MgZnK2F6 (space group Fm-3m), on the lattice of MgZnTl2F6 / PET-MAD-S 1.6 (machine-learned potential) / lowest optical phonon at the zone centre (negative if imaginary) 91.53 cm⁻¹
ordered V5In0.5Ga0.5 (space group C2/m), (100) plane strained biaxially by +1% / PET-OMAD-S (machine-learned potential) / lowest optical phonon at the zone centre (negative if imaginary) 68.93 cm⁻¹
ZrHfCSb (space group P6_3mc) / PET-OMat-S (machine-learned potential) / lowest optical phonon at the zone centre (negative if imaginary) 59.97 cm⁻¹
RhMg2 (space group P-3m1) / DFT-PBEsol / lowest optical phonon at the zone centre (negative if imaginary) 100.2 cm⁻¹ / resistivity from phonons at 300 K (in the basal plane) 11.10 μΩ cm / resistivity from phonons at 300 K (along c) 13.99 μΩ cm / electron-phonon coupling constant λ 0.268 / electrons' mean free path at 300 K 11.85 nm